Simulation summary

ordered Mg0.5Zn0.5O (space group Pmc2_1), N substituting for O (N_O), ordered alloy, lattice site 2a, coordination shell Mg ×2, Zn ×2 at avg. 1.98 Å by r2SCAN with HSE06 band edges (remark: this method missed its lab check on levels) => zero-phonon energy for hole capture at a centre of charge -1 2.42 eV, lattice relaxation energy for hole capture by the -1 charge state 0.73 eV, mean phonon energy ħω for hole capture at q = -1 56 meV, lower bound to the Huang-Rhys S factor for hole capture at a centre in charge state -1 13.0, classical barrier height Eb for nonradiative h⁺ capture at q = -1 0.98 eV, emission linewidth at room temperature for hole capture by the -1 charge state 0.53 eV
ordered ZnSe0.25S0.75 (space group P-43m), Mo substituting for Zn (Mo_Zn), atomically ordered alloy by HSE06 => zero-phonon energy for hole capture at a centre of charge 0 1.77 eV, lattice relaxation energy for hole capture by the 0 charge state 0.35 eV, mean phonon energy ħω for hole capture at q = 0 31 meV, lower bound to the Huang-Rhys S factor for hole capture at a centre in charge state 0 11.2, classical barrier height Eb for nonradiative h⁺ capture at q = 0 1.44 eV, photoluminescence peak energy for radiative recombination of a valence-band hole with the defect in charge state 0 1.42 eV